{"formula": "NaCl-type CdSe", "xc": "PBEsol+SOC", "mean density of states in a window of roughly ±0.2 eV centred on EF [states/eV per atom]": 0.325, "⟨vF⟩ [10⁵ m/s]": 3.876}
{"formula": "Ba2ScBiO6", "sg": "R-3", "xc": "DD-RSH-CAM", "calculated energy band gap [eV]": 4.68}
{"formula": "Ba3CaMg2", "sg": "P4/mmm", "xc": "GGA-PBEsol", "cell volume per atom [Å^3/atom]": 42.9}
{"formula": "In2Ga3As4Sb", "sg": "Cm", "case": "at the lattice parameters of In2Al3As4Sb", "xc": "GGA-PBEsol", "min. optical phonon freq. at Γ (imag. as negative) [1/cm]": 47.08}
{"formula": "HfZnBi", "sg": "I4/mmm", "case": "at the lattice parameters of TiZnBi", "xc": "r²SCAN+D3(BJ)+SOC", "mean density of states in a window of roughly ±0.2 eV centred on EF [states/eV per atom]": 0.411}
{"formula": "CaCd7O8", "sg": "P3m1", "xc": "HSE", "calculated energy band gap [eV]": 1.60}
{"formula": "In3Ga3S3Te2Se", "sg": "P31m", "xc": "r²SCAN+D3(BJ)", "cell volume per atom [Å^3/atom]": 27.4}
{"formula": "Ca2CdTe3", "sg": "P-3m1", "case": "at the lattice parameters of Ca2MgTe3", "xc": "r²SCAN", "total (electronic + ionic) dielectric constant": 17.4}
{"formula": "W4Rh", "sg": "I4/m", "xc": "HSE", "remark": "without LO-TO splitting", "highest phonon wavenumber at q = 0 (without LO–TO splitting) [1/cm]": 197}
{"formula": "ZrVAs2", "sg": "P63mc", "xc": "r²SCAN", "remark": "not the ground state", "ρ [g/cc]": 6.394, "average nearest-neighbor distance [angstrom]": 2.614, "lattice parameter along the a axis [angstrom]": 3.822, "lattice constant c [angstrom]": 11.99, "mean distance between the vanadium site and the 6 closest atoms [angstrom]": 2.601}
{"formula": "Ag2MnSnS4", "sg": "I-42m", "xc": "LDA", "remark": "doubtful: it includes the strain energy of another functional's geometry", "E_form [eV per atom]": -0.16}
{"formula": "YInV2O8", "sg": "I-4", "xc": "SevenNet-0 (machine-learned potential)", "Voigt–Reuss–Hill shear modulus [GPa]": 36.90, "Young's modulus (Voigt–Reuss–Hill average) [GPa]": 101.6, "elastic constant C11 [GPa]": 217.6, "elastic constant C12 [GPa]": 121.0, "elastic constant C13 [GPa]": 102.3, "elastic constant C33 [GPa]": 167.9}
{"formula": "Au2In2S3Se", "sg": "C2", "xc": "GGA-PBEsol", "calculated energy band gap [eV]": 0.94}
{"formula": "BeZn3S4", "sg": "I-42m", "xc": "GGA-PBEsol", "CBM effective mass [m_0]": 0.22}
{"formula": "Na2LiRhCl6", "sg": "R3", "xc": "HSE", "calculated minimum direct band gap [eV]": 3.731}
{"formula": "InAlBP3", "sg": "Cm", "xc": "PBEsol+D3", "CBM effective mass [m_0]": 0.33}
{"formula": "CaThI2Br4", "sg": "C2", "xc": "HSE06+D3(BJ)", "Voigt–Reuss–Hill shear modulus [GPa]": 10.30, "Young's modulus (Voigt–Reuss–Hill average) [GPa]": 25.90, "highest Γ-point phonon frequency of the simulation cell [1/cm]": 215.3, "energy of mixing ΔE_mix (reference states: CaThI6 and CaThBr6, both in space group C2/m) [meV/atom]": -1.155, "νH": 0.257}
{"formula": "In4AlP2As3", "sg": "R3m", "xc": "PET-OMat-S (machine-learned potential)", "elastic constant C44 [GPa]": 26.03, "νH": 0.269, "empirical-model Hv [GPa]": 4.478, "longitudinal wave speed cL in a polycrystal [km/s]": 4.450, "polycrystalline shear wave velocity [km/s]": 2.501, "Debye temperature derived from elastic moduli [K]": 275.9}
{"formula": "Hf2Zr4TiVN4", "sg": "Imm2", "xc": "N12", "cell volume per atom [Å^3/atom]": 14.3}
{"formula": "CrB-type ScSi", "case": "ε_[010] = -3%, uniaxial", "xc": "HSE", "min. optical phonon freq. at Γ (imag. as negative) [1/cm]": 201.0}
{"formula": "PtAl", "sg": "P4/nmm", "xc": "GGA-PBEsol", "reflectance at 589 nm [%]": 55.55, "index of refraction at 589 nm": 1.863, "optical extinction coefficient at a wavelength of 589 nm": 2.927, "optical extinction coefficient at a wavelength of 193 nm": 1.884}
{"formula": "BaAg2GaSn", "sg": "Imm2", "xc": "GGA-PBEsol", "remark": "without LO-TO splitting", "highest phonon wavenumber at q = 0 (without LO–TO splitting) [1/cm]": 184}
{"formula": "CSi3", "sg": "P-6m2", "case": "+2.25% biaxial strain in (0001), no Poisson relaxation", "xc": "HSE", "calculated energy band gap [eV]": 0.00}
{"formula": "BaCaSiS4", "sg": "P21/m", "xc": "GGA-PBEsol", "cell volume per atom [Å^3/atom]": 23.9}
{"formula": "NaAg2AlF6", "sg": "R-3", "xc": "r²SCAN+rVV10", "E_form [eV per atom]": -2.68}
{"formula": "Rh2O3(II)-type In2O3", "xc": "GGA-PBEsol", "calculated energy band gap [eV]": 0.91, "observed": "In2O3 (Ia-3): band gap 2.6 eV (298 K, indirect)"}
{"formula": "Ga2Al3N5", "sg": "R3m", "xc": "PET-OMAD-S (machine-learned potential)", "Voigt–Reuss–Hill shear modulus [GPa]": 108.1, "Young's modulus (Voigt–Reuss–Hill average) [GPa]": 272.5, "elastic constant C11 [GPa]": 365.8, "elastic constant C12 [GPa]": 118.0, "elastic constant C13 [GPa]": 85.87, "elastic constant C33 [GPa]": 393.9}
{"formula": "NaN3", "sg": "I4/mcm", "xc": "r²SCAN", "cell volume per atom [Å^3/atom]": 12.4}
{"formula": "Sc2In2Ga3N7", "sg": "R3m", "xc": "GGA-PBEsol", "direction-averaged hole mass mh (harmonic mean) [m_0]": 0.568}
{"formula": "AlBN2", "sg": "Cm", "xc": "DSH", "calculated energy band gap [eV]": 4.91}
{"formula": "BaTe3", "sg": "Cmcm", "xc": "LDA", "remark": "without LO-TO splitting", "highest phonon wavenumber at q = 0 (without LO–TO splitting) [1/cm]": 171}
{"formula": "graphite (C)", "sg": "P63/mmc", "case": "initial structure: P63/mmc", "xc": "TM", "calculated energy band gap [eV]": 0.00, "observed": "band gap 0.0 eV (graphite, 0 K)"}